* bismuth indate (space group Pna2$_1$), neutral missing Bi atom ($\mathrm{V_{Bi}}$), Bi-rich growth conditions: r2SCAN E$_f$ 5.5 eV
* GaZn$_3$TlO$_6$ (space group R3m), neutral missing Zn atom ($\mathrm{V_{Zn}}$), Zn-rich growth conditions: r2SCAN E$_f$ 6.3 eV
* Ir$_3$Fe (space group Pm$\bar{3}$m), neutral missing Fe atom ($\mathrm{V_{Fe}}$), Fe-rich growth conditions: r2SCAN E$_f$ 2.6 eV
* Ba5SrLa2Fe4O15 (space group Cc), neutral O vacancy, O-rich: r2SCAN+U E$_f$ 4.3 eV
* Ti$_2$PbCaO$_6$ (space group Amm2), neutral missing O atom ($\mathrm{V_{O}}$), O-rich growth conditions: r2SCAN+U E$_f$ 5.2 eV
* AgPbSbTe3 (space group P3m1), neutral Ag vacancy, Ag-rich: r2SCAN+rVV10 E$_f$ 0.1 eV
* In$_2$Au$_2$Mg (space group Pmmn), neutral missing Mg atom ($\mathrm{V_{Mg}}$), Mg-rich growth conditions: r2SCAN E$_f$ 1.5 eV
* Sc$_4$AsTe$_3$ (space group Cmmm), neutral missing Te atom ($\mathrm{V_{Te}}$), Te-rich growth conditions: r2SCAN E$_f$ 3.6 eV
* Li2MgSiSe4 (space group Pmn21), neutral Se vacancy, Se-rich: r2SCAN E$_f$ 2.9 eV
* Ga$_2$GeTe (space group I$\bar{4}$2d), neutral missing Te atom ($\mathrm{V_{Te}}$), Te-rich growth conditions: r2SCAN+rVV10 E$_f$ 3.3 eV
* double perovskite strontium nickel tungstate (space group I4/m), neutral missing O atom ($\mathrm{V_{O}}$), O-rich growth conditions: r2SCAN+U E$_f$ 5.7 eV
* DyPt2In (space group P63/mmc), neutral Dy vacancy, Dy-rich: r2SCAN E$_f$ 4.8 eV